crystal	symmetry	functional	E_f [eV per atom]
SrRhIrGa2 intermetallic	P4/nmm	r²SCAN	-0.69
Hf4Co2In5 intermetallic	P2/m	r²SCAN	-0.34